Si dangling bond (backed by three O) with Sb in place of the Si near the interface of SiO2 on Si(110), 4.3 Å into the amorphous SiO2 from interface 2 by HISS (remark: one site in one model; shallow levels aren't counted) → charge state stable for all Fermi levels in the Si band gap 0.00 e